DFT results

formula & symmetry & system & functional & remark & A_iso(¹⁷⁷Hf) [MHz] & axial part (A∥ − A_iso)/2 of the ¹⁷⁷Hf hyperfine tensor [MHz] \\
\hline
monoclinic HfO2 & P21/c & F on O's site next to a vacancy of O, charge -2, spin 1/2, on the O site with 4 Hf at a mean 2.20 Å and the O site with 3 Hf at a mean 2.08 Å, about C1 symmetry, nucleus: Hf with 6 O at 2.13 to 2.32 Å, 3.17 Å from the atom with the most spin & PBEsol on HSE06 geometries & hardly checked against measurements for such a metal; the orbital term is left out, and may be large; the isotropic part lacks core polarization & 75.8 & 6.67 \\